Computed values

PBEsol predicts that Ag_Fe (site 1 of 3) in MnFe₆Co₇ intermetallic (P2/m) (8.33% Ag substitution) has a lattice constant a of 2.450 Å, a lattice constant b of 3.953 Å, a lattice constant c of 16.14 Å, a mean distance from the doped site to its 8 nearest neighbours of 2.532 Å and a change in volume per atom of 1.952 %.

r2SCAN+rVV10 predicts that a neutral Fe vacancy (site 2 of 3) in Fe3Co (P4/nmm) (32-atom cell, Co-rich) (remark: doubtful: it includes the strain energy of another functional's geometry) has a defect formation energy of 2.65 eV.

PBEsol gives Zn_Mg in Mg₂Pt₉Ag intermetallic (P4/mmm) (1 in every 4 substituted) a substitution energy of 1.00 eV.

PBEsol gives a neutral Mn-on-As antisite in CaMn2NAs (Cmcm) (30-atom cell, from the pure elements) (remark: doubtful) a defect formation energy of 2.75 eV.